Computed values

## InY2AlN4 in P-4m2
r2SCAN results
G<sub>H</sub>: 45.45 GPa
VRH Young's modulus: 121.8 GPa
single-crystal elastic constant C11: 223.0 GPa
single-crystal elastic constant C12: 139.3 GPa
single-crystal elastic constant C13: 109.1 GPa

## HgSiNBi in P3m1
optB88-vdW results
single-crystal elastic constant C13: 24.55 GPa
single-crystal elastic constant C33: 110.1 GPa
single-crystal elastic constant C44: 0.51 GPa
Voigt-Reuss-Hill Poisson ratio ν<sub>VRH</sub>: 0.415
polycrystalline longitudinal sound velocity: 2.833 km s⁻¹
polycrystalline transverse sound velocity: 1.082 km s⁻¹

## PtNiSi2 in Pmc21
PET-OMAD-S (machine-learned potential) results
remark: without LO-TO splitting
highest optical phonon frequency at Γ: 411 cm-1

## Sr2HfTiO6 in P4/mcc
MACE-MPA-0 (machine-learned potential) results
formation energy per atom: -3.41 eV/atom

## ordered SnGeTe<sub>2.25</sub>S<sub>0.75</sub> in P1, -1.5% uniaxial strain along [100]
rVV10 results
remark: doubtful: the gap is so narrow that the bands may be inverted
harmonic mean of the directional hole effective masses: 0.670 m₀

## Na3TaNb2O9 in P-3m1, +3% biaxial strain in the (0001) plane
PBE results
E<sub>strain</sub>: 20.05 meV/atom
mean in-plane stress (negative in compression): 8.536 GPa

## ordered Ge<sub>0.25</sub>Si<sub>0.75</sub> in Imm2, +0.5% biaxial strain in the (010) plane
SevenNet-0 (machine-learned potential) results
E<sub>strain</sub>: 0.503 meV/atom
mean in-plane stress (negative in compression): 0.743 GPa

## PtNiGe in I-4m2
PBE results
a: 3.869 angstrom
c-axis length: 6.206 angstrom
ρ<sub>calc</sub>: 11.67 g/cm³
nearest-neighbor distance averaged over all atoms: 2.480 angstrom
shortest center-to-vertex distance in the Ge coordination polyhedron: 2.480 angstrom
longest Ge–X distance (X = first-shell neighbor): 2.480 angstrom

## TiTa<sub>8</sub>AlC<sub>6</sub> in P-6m2
PBE results
remark: doubtful: it includes the strain energy of another functional's geometry
formation energy per atom: -0.57 eV/atom

## YAgTi<sub>2</sub>O<sub>6</sub> in I-42m, on the lattice of ScAgTi2O6
r2SCAN results
theoretical direct band gap: 1.768 eV

## Ta<sub>2</sub>O<sub>5</sub> in Cm, +4.5% uniaxial strain along [001], other dimensions held
MACE-MPA-0+D3(BJ) (machine-learned potential) results
E<sub>strain</sub>: 25.03 meV/atom
uniaxial normal stress (compression negative): 13.00 GPa

## CaIn2 in P63/mmc, +1.5% biaxial strain in the (10-10) plane
PBEsol results
average volume per atom: 26.7 Å^3/atom